Computed values

reaction IrCp(CO)2* + O* → Ir(CO)2* + cyclo[CH(O)CHCHCHCH]* on Ir(211); optB88-vdW//rev-vdW-DF2 (remark: the same calculation in rev-vdW-DF2 missed its lab check; a pose with a barely broken bond is lower; a much lower path may exist; only an estimate, as no saddle converged); activation barrier from the separately adsorbed reactants 2.42 eV
formation of Hacac* and Ru(acac)* from Ru(acac)2* and H* on Ru(10-11), Hacac: acetylacetone (enol), acac: acetylacetonate; rev-vdW-DF2 (remark: this method missed its lab check; only an estimate, as no saddle converged); activation barrier from the separately adsorbed reactants 1.92 eV
the reaction CHCHCHCHCHCHCHCH* + O* → CHCHCHCHCHCHCCH* + OH* on Cu(111); optB88-vdW//rev-vdW-DF2 (remark: the same calculation in rev-vdW-DF2 missed its lab check); activation barrier from the separately adsorbed reactants 1.21 eV
reaction Mo(acac)2* + O* → Mo(acac)* + CH3C(O)2CHC(CH3)O* on Mo(110), acac: acetylacetonate; RPBE//rev-vdW-DF2 (remark: the saddle has no imaginary mode on a rigid slab; the saddle is only one stage's, and another may be higher; DFT didn't follow the whole path); activation barrier from the separately adsorbed reactants 2.73 eV
surface reaction C6H6(ads) + O(ads) → cyclo[CCHCHCHCHCH](ads) + OH(ads) on Rh(211); optB88-vdW//rev-vdW-DF2 (remark: the same calculation in rev-vdW-DF2 missed its lab check); activation barrier from the separately adsorbed reactants 1.43 eV
reaction SiH4* + F* → SiH3* + HF* on Mo/Si-terminated tetragonal MoSi2(110); r2SCAN+rVV10//rev-vdW-DF2 (remark: the same calculation in rev-vdW-DF2 missed its lab check); activation barrier from the separately adsorbed reactants 1.16 eV
step Ta(CH3)3Cl2* + H* → Ta(CH3)3Cl* + HCl* on Al3Ta(110) with Al termination; RPBE//rev-vdW-DF2 (remark: an adsorbed state has a lower form, perhaps behind a barrier; only an estimate, as no saddle converged); activation barrier from the separately adsorbed reactants 1.07 eV
the reaction NH* + O* → OH* + N* on Si-terminated IrSi(011) (axes b < a < c); optB88-vdW//rev-vdW-DF2 (remark: the same calculation in rev-vdW-DF2 missed its lab check); activation barrier from the separately adsorbed reactants 0.17 eV
reaction of adsorbed Al(CH3CH(CH2)CH3)2 with adsorbed Ti(CH3)Cl3 to form adsorbed Al(CH3CH(CH2)CH3)2Cl and Ti(CH3)Cl2 on the Al-terminated (110) surface of γ-TiAl; optB88-vdW//rev-vdW-DF2 (remark: the same calculation in rev-vdW-DF2 missed its lab check; only an estimate, as no saddle converged); activation barrier from the separately adsorbed reactants 0.47 eV
reaction Sc(Me-amd)3* + H* → Sc(Me-amd)2* + HMe-amd* on Al/Sc-terminated Al3Sc(111), HMe-amd: N,N'-dimethylacetamidine, Me-amd: N,N'-dimethylacetamidinate; r2SCAN+rVV10//rev-vdW-DF2 (remark: the same calculation in rev-vdW-DF2 missed its lab check; the saddle is only one stage's, and another may be higher; DFT didn't follow the whole path); activation barrier from the separately adsorbed reactants 1.37 eV
reaction Al(N(CH3)2)* + H* → Al* + HN(CH3)2* on Al-terminated Al3Ti(110); optB88-vdW//rev-vdW-DF2 (remark: the same calculation in rev-vdW-DF2 missed its lab check; the saddle is only one stage's, and another may be higher; a lower minimum lies just before the saddle; DFT didn't follow the whole path); activation barrier from the separately adsorbed reactants 1.29 eV
step Zn(C2H5)(ad) + H(ad) → C2H6(ad) + Zn(ad) on the W (110) facet; r2SCAN+rVV10//rev-vdW-DF2 (remark: the same calculation in rev-vdW-DF2 missed its lab check; a lower path, on which other bonds change too, may exist); activation barrier from the separately adsorbed reactants 1.57 eV